r2SCAN on HSE06 geometries gives a nearest-neighbor Ca_Hf–V_O pair in monoclinic hafnia (charge -1, spin 1/2, on the O site with 3 Hf at a mean 2.08 Å, about C1 symmetry, nucleus: Hf with 6 O at 2.03 to 2.22 Å, with the most spin) (remark: hardly checked against measurements for such a metal; the orbital term is left out, and may be large; the isotropic part lacks core polarization) an isotropic hyperfine coupling constant of ¹⁷⁷Hf of 213 MHz and a ¹⁷⁷Hf anisotropic hyperfine parameter b (A∥ = a + 2b) of 14.2 MHz. DD-PBE0 on HSE06 geometries gives a nearest-neighbor La_Hf–Ti_Hf pair in ordered Hf₀.₅Zr₀.₅O₂ (space group Pc, No. 7) (polar orthorhombic phase, Hf and Zr in alternate (001) planes, charge 0, spin 1/2, about C1 symmetry, nucleus: Hf with 7 O at 2.09 to 2.19 Å, 2.13 Å from the atom with the most spin) (remark: hardly checked against measurements for such a metal; a lower, rearranged state exists; the isotropic part lacks core polarization) an isotropic hyperfine coupling constant of ¹⁷⁷Hf of -16.6 MHz and a ¹⁷⁷Hf anisotropic hyperfine parameter b (A∥ = a + 2b) of -0.48 MHz.